First-principles data

[r²SCAN+rVV10 with HSE06 band edges] trigonal SrMg₂N₂ (101̄1)/SiO₂ (001) [P4₁2₁2] interface: band offset VBM(SrMg₂N₂) − VBM(SiO₂) = 3.66 eV, band offset CBM(SrMg₂N₂) − CBM(SiO₂) = -0.95 eV
[r²SCAN] NbS/Ge (001) interface: γ_int = 0.31 J m⁻²
[r²SCAN+rVV10] P-6m2 MoP(0001) on I4mm BaSrTi2O6(100) [perovskite (110)]: minimum distance across the interface d_min = 1.96 Å, interface dipole (ID) = 0.46 eV
[r²SCAN+rVV10 with HSE06 band edges] tetragonal CuInSe₂ (110)/cubic Ge (110) interface: band offset VBM(CuInSe₂) − VBM(Ge) = -0.81 eV; vs experiment: the interface of Ge with CuInSe2: valence band offset = 0.48 eV (Ge's edge is the higher, amorphous Ge on fractured CuInSe2, photoemission)
[r²SCAN+rVV10] cubic V₃Ge (100)/cubic CdO (100) interface: minimum distance across the interface d_min = 1.84 Å, interface dipole (ID) = 0.48 eV
[r²SCAN] a-Al₀.₅B₀.₅O₀.₉₁N₀.₃₉ on top of 4H-SiC (remark: a learned potential made the glass): volumetric mass density of the gate dielectric = 2.321 g/cm^3, insulator's high-frequency relative permittivity ε∞ = 2.659
[r²SCAN+rVV10] rhombohedral Y₂C (101̄4)/cubic Cu₃VS₄ (100) interface (remark: this method failed a lab check: work of separation): work of separation = 1.62 J m⁻²
[r²SCAN+rVV10] cubic MgAg (111)/rhombohedral Al₂O₃ (0001) interface (remark: this method failed a lab check: work of separation): work of separation = 2.38 J m⁻²
[r²SCAN+rVV10 with HSE06 band edges] cubic GaSb (110)/rhombohedral Ga₇Te₁₀ (011̄2) interface: band offset VBM(GaSb) − VBM(Ga₇Te₁₀) = 0.55 eV, band offset CBM(GaSb) − CBM(Ga₇Te₁₀) = -0.33 eV
[r²SCAN+rVV10 with HSE06 band edges] 4H SiC (101̄0)/cubic RbHgF₃ (100) interface: band offset VBM(SiC) − VBM(RbHgF₃) = 0.20 eV, band offset CBM(SiC) − CBM(RbHgF₃) = 1.12 eV
[r²SCAN+rVV10] R-3m Pt2Te3(0001) on Cmc21 Cs2Se3(110) (remark: this method failed a lab check: work of separation): work of separation = 0.29 J m⁻²
[r²SCAN with HSE06 band edges] ScRu/SiGe (110) interface (remark: this method failed its lab check): Ec − EF at the interface = 0.50 eV, EF − Ev at the interface = 0.53 eV
[r²SCAN with hybrid band edges] a-Si₀.₈Al₀.₂O₀.₄₂N₀.₉₉ on top of GaN (remark: a learned potential made the glass): band offset VBM(GaN) − VBM(Si₀.₈Al₀.₂O₀.₄₂N₀.₉₉) = 0.276 eV
[r²SCAN+rVV10] tetragonal HfO₂ (100) (distorted by relaxation)/cubic Ag (110) interface (remark: an idealized interface; this method failed its lab check): frozen-ion inverse interfacial capacitance = 2.7 m²/F, EOT increase with ions held fixed = 0.9 Å
[r²SCAN+rVV10] tetragonal AlInP₂ (001) [zincblende (100)]/TiO₂ (100) [P4₂/mnm] interface: work of separation = 0.44 J m⁻², minimum distance across the interface d_min = 2.17 Å, interface dipole (ID) = -0.88 eV
[r²SCAN+rVV10] Cr (110)/baddeleyite-type HfO₂ (001): interface distance d_int = 1.51 Å
[HSE06+SOC] interface of In₀.₀₆₂₅Al₀.₉₃₇₅As₀.₇₅P₀.₁₈₇₅Sb₀.₀₆₂₅ with Ga₀.₃₇₅Al₀.₆₂₅As, strained to GaAs (001): band offset CBM(Al₀.₆₂₅Ga₀.₃₇₅As) − CBM(In₀.₀₆₂₅Al₀.₉₃₇₅As₀.₇₅P₀.₁₈₇₅Sb₀.₀₆₂₅) = 0.234 eV, band offset VBM(In₀.₀₆₂₅Al₀.₉₃₇₅As₀.₇₅P₀.₁₈₇₅Sb₀.₀₆₂₅) − VBM(Al₀.₆₂₅Ga₀.₃₇₅As) = -0.111 eV, computed Eg(In₀.₀₆₂₅Al₀.₉₃₇₅As₀.₇₅P₀.₁₈₇₅Sb₀.₀₆₂₅) = 1.832 eV, computed Eg(Al₀.₆₂₅Ga₀.₃₇₅As) = 1.955 eV
[r²SCAN+rVV10 with HSE06 band edges] I-42d AgGaTe2(101) on R-3m CuInO2(01-12): band offset VBM(AgGaTe₂) − VBM(CuInO₂) = 0.60 eV, band offset CBM(AgGaTe₂) − CBM(CuInO₂) = -0.03 eV
[r²SCAN+rVV10 with HSE06 band edges] tetragonal CuAl₂ (211)/SnSe (010) [Cmcm] contact (remark: this method failed a lab check: a barrier's change between two metals on one substrate): Ec − EF at the interface = 0.01 eV, EF − Ev at the interface = 0.48 eV
[r²SCAN+rVV10 with HSE06 band edges] cubic Y₂O₃ (110)/orthorhombic GdGaO₃ (100) interface (remark: 4f levels left out): band offset VBM(Y₂O₃) − VBM(GdGaO₃) = 0.57 eV, band offset CBM(Y₂O₃) − CBM(GdGaO₃) = 0.42 eV
[r²SCAN with HSE06 band edges] Nb₃Rh/In₂AsP (001) interface (remark: this method failed its lab check): Ec − EF at the interface = -0.02 eV, EF − Ev at the interface = 0.77 eV
[r²SCAN+rVV10 with HSE06 band edges] rhombohedral B (011̄2)/tetragonal Ba₂OTe (001) interface: band offset VBM(B) − VBM(Ba₂OTe) = 1.21 eV, band offset CBM(B) − CBM(Ba₂OTe) = 0.85 eV
[r²SCAN+rVV10] Au (111)/RhSi (110): interface distance d_int = 1.75 Å
[r²SCAN] VSb₂/GaN (0001̄) interface: γ_int = 0.76 J m⁻²